Calculated properties

CdZn5Sb4 (P-42m, tetragonal) was studied in PBEsol (remark: doubtful), where its D(E) averaged from about 0.2 eV below to about 0.2 eV above EF equals 0.264 states/eV per atom.
Within r2SCAN, WMoPt2 (Pm, monoclinic) ([001] axis strained by +4.5%, remaining dimensions unchanged) is found to have a theoretical energy band gap of 0.00 eV.